## Au2Cu3Al2, (001) film, about 13 Å thick (on the ordered crystal's own axes)
r2SCAN meta-GGA results
electron work function: 4.33 eV

## (010) Cu<sub>2</sub>La<sub>2</sub>O<sub>5</sub> surface (space group Pbam, orthorhombic), 10.4 Å film
DFT-LDA results
electron work function: 4.55 eV

## SnZrTe<sub>4</sub>, 2D slab
r2SCAN meta-GGA results
electron work function: 5.50 eV

## (010) MoZrGe surface (space group Pnma, orthorhombic), 3.5 Å film
DFT (PBEsol) results
electron work function: 3.89 eV

## AuCaAs, (11-20)-cut slab, about 11 Å thick (on the ordered crystal's own axes), with Bi for the outermost As
HSE06 hybrid DFT results
remark: doubtful
electron work function: 3.60 eV

## (10-10) AgCa<sub>2</sub> surface (space group P-62m, hexagonal), 21.2 Å film
HSE06 hybrid DFT results
electron work function: 2.69 eV

## (10-10) Ag<sub>6</sub>Sr<sub>2</sub>Ba surface (space group P6/mmm, hexagonal), 14.2 Å film
DFT-LDA results
electron work function: 3.18 eV

## (010) Sn<sub>3</sub>ScMg<sub>2</sub> surface (space group Cmmm, orthorhombic), 14.3 Å film
BEEF-vdW results
electron work function: 4.01 eV

## NbW2Mo (space group F-43m), (110) surface, 11.2 Å film
WC results
electron work function: 4.36 eV

## (110) La<sub>2</sub>MgCa surface (space group P4mm, tetragonal), 7.8 Å film
BEEF-vdW results
electron work function: 3.04 eV

## SrAu2AgZn2 (space group P-3m1), (10-10) surface, 11.6 Å film
r2SCAN+SOC results
electron work function: 4.03 eV

## Mn<sub>2</sub>NbTa<sub>3</sub>, (110)-cut slab, about 9 Å thick ({110} on the underlying cubic axes), with Co for the outermost Mn
HSE06 hybrid DFT results
electron work function: 4.51 eV

## (11-20) SnTa<sub>4</sub>C<sub>2</sub>P surface (space group P-6m2, hexagonal), 4.9 Å film
HSE06 hybrid DFT results
electron work function: 3.85 eV

## (10-10) Pt<sub>2</sub>RuSc<sub>3</sub> surface (space group P-3m1, trigonal), 11.8 Å film
GAM results
electron work function: 3.38 eV

## (100) CuPd<sub>2</sub>Hf surface (space group Pmmn, orthorhombic), 4.5 Å film
r2SCAN meta-GGA results
electron work function: 4.54 eV

## (10-10) Sn<sub>2</sub>Al<sub>3</sub>ZnCa<sub>3</sub> surface (space group P-62m, hexagonal), 18.8 Å film
DFT (PBEsol) results
electron work function: 3.19 eV

## (110) Rh<sub>2</sub>MnZr surface (space group Fm-3m, cubic), 4.4 Å film
r2SCAN meta-GGA results
electron work function: 4.02 eV

## Ga<sub>3</sub>Co<sub>4</sub>V, (100)-cut slab, about 8 Å thick ({110} on the underlying cubic axes), with Ru for the outermost Co
r2SCAN meta-GGA results
electron work function: 4.79 eV

## (001) In<sub>2</sub>Au<sub>5</sub> surface (space group C2/c, monoclinic), 3.8 Å film
DFT (PBEsol) results
electron work function: 3.80 eV

## RhU2C2(001) surface (space group I4/mmm, #139), 18.5 Å film
mBEEF results
remark: doubtful
electron work function: 3.22 eV

## (110) FeWV<sub>2</sub> surface (space group Fm-3m, cubic), 10.4 Å film
r2SCAN meta-GGA results
remark: doubtful
electron work function: 4.72 eV

## (100) Pd<sub>2</sub>LaMg<sub>2</sub> surface (space group I4/mmm, tetragonal), 6.2 Å film
r2SCAN meta-GGA results
electron work function: 3.59 eV

## (10-10) Cu<sub>4</sub>Ag<sub>5</sub> surface (space group P31m, trigonal), 8.3 Å film
DFT (PBEsol) results
electron work function: 4.34 eV

## (010) NiLaGe<sub>2</sub> surface (space group Pnma, orthorhombic), 10.5 Å film
HSE06 hybrid DFT results
electron work function: 3.80 eV

## Hf2Zn2Ga (space group P4/mbm), (100) surface, 6.4 Å film
r2SCAN meta-GGA results
electron work function: 3.66 eV

## (100) Ga<sub>2</sub>Pd<sub>2</sub>Ba<sub>3</sub> surface (space group Immm, orthorhombic), 6.5 Å film
DFT (PBEsol) results
electron work function: 2.76 eV

## Ni<sub>5</sub>Pd<sub>2</sub>Co<sub>2</sub>, (100)-cut slab, about 10 Å thick (on the ordered crystal's own axes)
BEEF-vdW results
electron work function: 4.69 eV

## AlNiPt<sub>2</sub>Co<sub>2</sub>, (110)-cut slab, about 8 Å thick, with Ti for the outermost Al
r2SCAN meta-GGA results
remark: doubtful
electron work function: 4.61 eV

## (10-10) Ni<sub>3</sub>HfGe<sub>2</sub> surface (space group P6<sub>3</sub>/mmc, hexagonal), 10.5 Å film
HSE06 hybrid DFT results
electron work function: 4.72 eV

## (001) ULiN<sub>2</sub> surface (space group I4<sub>1</sub>/amd, tetragonal), 8.3 Å film
TASK results
electron work function: 1.31 eV

## (100) AuCuRb<sub>2</sub>Cl<sub>2</sub>Br<sub>4</sub> surface (space group I4/mmm, tetragonal), 3.7 Å film
DFT (PBEsol) results
remark: doubtful
electron work function: 5.13 eV

## (100) Co<sub>4</sub>Rh<sub>2</sub>Ir surface (space group C2/m, monoclinic), 8.5 Å film
DFT-LDA results
electron work function: 4.77 eV